Calculated properties

We ran PBEsol ΔSCF on r²SCAN+rVV10 geometries on an N atom (bonded to 3 C) of gaseous ethyldimethylamine (NEtMe2) (isolated molecule) and found that its N 1s core ionization energy (vacuum-level reference, calibrated using one measured peak) is 404.72 eV and its ΔEB(N 1s) relative to N bound to 3 H in NH3(g) is -0.80 eV.

When a pair made of a N atom occupying an O lattice site and a N atom occupying an O lattice site in beta-Ga2O3 (C2/m, no. 12) (charge +1, spin 1/2, on the O site with 3 Ga at a mean 1.87 Å and the O site with 3 Ga at a mean 1.87 Å, about C2h symmetry, nucleus: Ga with 5 O at 1.90 to 2.08 Å and 1 N at 2.30 Å, 2.3 Å from the atom with the most spin, mean of 2 alike) is calculated with PBEsol on HSE06 geometries (remark: this charge is never the stable one; the isotropic part lacks core polarization), the isotropic hyperfine parameter a(⁶⁹Ga) is 105 MHz and the Ga-69 dipolar hyperfine constant A_dip (A∥ = A_iso + 2A_dip) is 11.0 MHz.